Within r2SCAN, vacancy-compensated Mg-doped Pca2₁ ZrO$_2$, Mg on 9.38% of cation sites and vacancies on 4.69% of O sites (fully relaxed, one Zr$_{29}$Mg$_3$O$_{61}$ special quasirandom structure (SQS), single-domain, x_1 along the long axis and x_3 along P, with P referenced to fluorite) (remark: not checked against measurements; a more distorted form of the stress-free polar phase is lower) is found to have an elastic constant C44 of 62 GPa, an elastic constant C55 of 63 GPa and an elastic constant C66 of 78 GPa. Within B3LYP-D4/C-PCM with no outer waters, [WO$_2$(C$_6$H$_4$O$_2$)(OH)(H$_2$O)]− in water (distorted octahedral, singlet, ligand bound by 2 phenolic O; ligand, in any protonation state: catecholate) is found to have a O-H bond length of the most positive H of 0.970 Å, a zero-point energy of 341.5 kJ/mol and a coordination number of W of 6. R3m-phase InGaZnO$_4$ doped on the Zn site at W/(W + Zn) = 25 at.% (3.1×10²¹ W atoms/cm³) (crystal with separate Ga and Zn layers, neutral dopants in a periodic supercell, undoped r2SCAN lattice parameters, C$_s$ site symmetry, without SOC) was studied in HSE06 on r²SCAN geometries (remark: this method missed its lab check; another form is close in energy, and other methods may prefer it), where its calculated change in the band gap (undoped host with as many electrons in jellium) equals -0.244 eV, its rise of the absorption edge (undoped host with as many electrons in jellium) equals 1.878 eV, its optical effective mass (undoped host with as many electrons in jellium) equals 0.610 m_e and its unscreened plasma energy (undoped host with as many electrons in jellium) equals 2.63 eV. Within HSE06, defect complex of an oxygen vacancy and an added nitrogen atom near the a-Al$_2$O$_3$/a-In$_3$GaZn$_2$O$_8$ heterointerface (d$_{int}$ = 0.4 Å (in a-Al$_2$O$_3$, from interface #1)) (remark: one site in one model; a metastable level; this method missed its lab check) is found to have a transition level above valence band of amorphous In3GaZn2O8 (+1/0) of 1.67 eV and a transition level above valence band of amorphous In3GaZn2O8 (0/-1) of 1.39 eV. Within ωB97M-V//ωB97X-D3(BJ), the gas-phase dissociative ionization e⁻ + SiF2(NEtMe) → SiF(NEtMe)⁺ + F + 2 e⁻ (remark: not checked against measurements) is found to have a thermochemical threshold energy at 0 K of 12.93 eV. Osmium at the silicon position in 4H-SiC (hexagonal Si site, spin moment 0 μB in charge state 0 and 1 μB in charge state -1) was studied in DD-r²SCAN (remark: such values missed their lab check), where its emission width at 0 K (hole capture at charge -1) equals 0.38 eV. Within r²SCAN+rVV10//rev-vdW-DF2, SiBr$_3$(a) → SiBr$_2$(a) + Br(a) on the Mo(110) facet (remark: the same calculation in rev-vdW-DF2 missed its lab check; the saddle is mainly another motion than the bond's breaking; further bonds break past the saddle) is found to have an activation barrier from the adsorbed reactant of 0.06 eV. Within transition-state theory on optB88-vdW//r²SCAN+rVV10 (no better than guessing on published processes), the initial uptake of RuO4 after the inhibitor iodoethane (100 Pa; a full layer wherever it stays) on Ru(0001) (bare) versus SiOCH, represented by methylated amorphous SiO$_2$ with 2.8 Si–CH$_3$ and 1.4 OH per nm² (precursor gas at 10 Pa) (remark: r2SCAN+rVV10 missed its lab check on sticking probabilities; first steps on ideal surfaces, not a film's selectivity; one patch of a glass that a learned potential made; the slab may have a lower form; this approach missed its lab check on selectivity; uptake on Ru(0001) may be too high; uptake on SiOCH may be too low) is found to have a log10 of the uptake rate on Ru(0001) over that on SiOCH (150 °C) of 12.0, a log10 of the uptake rate on Ru(0001) over that on SiOCH (250 °C) of 10.5 and a log10 of the uptake rate on Ru(0001) over that on SiOCH (350 °C) of 9.5. Within RPBE, SiH4 adsorbed on bare NiAl(110) (coverage 1.08 per nm², intact) (remark: the same calculation in r2SCAN+rVV10 missed its lab check; partly dissociated, with a bond stretched by over 18%) is found to have an adsorption energy (negative if bound) of -0.38 eV. Within rev-vdW-DF2, CH$_3$NH$_2$ on CsCl-structured RuSi(110), mixed Ru/Si termination is found to have a zero-point energy change on adsorption of 0.09 eV, a net Bader charge on the adsorbate of 0.13 e, a work function change on adsorption (one adsorbate per 0.97 nm²) of -1.02 eV and a highest harmonic wavenumber of the adsorbate of 3393 cm-1. Within r2SCAN, vacancy-compensated Mg-doped Pca2₁ HfO$_2$, Mg on 3.12% of cation sites and vacancies on 1.56% of O sites (fully relaxed, single Hf$_{31}$MgO$_{63}$ SQS) (remark: not checked against measurements) is found to have a calculated band gap (counting any defect levels) of 4.3 eV. Within r2SCAN, a Ga atom (bonded to 4 O; 3.55 Å from the defect) at interstitial H (charge +1; as a hydroxyl; nearest metals In at 2.6 Å, In at 2.7 Å, Ga at 3.0 Å, Ga at 3.0 Å and Zn at 3.4 Å) in InGaZnO$_4$ (amorphous) (remark: such values missed their lab check; a learned potential made the glass) is found to have a quadrupole coupling C_Q of ⁷¹Ga of -8.8 MHz and a field-gradient asymmetry η of 0.34.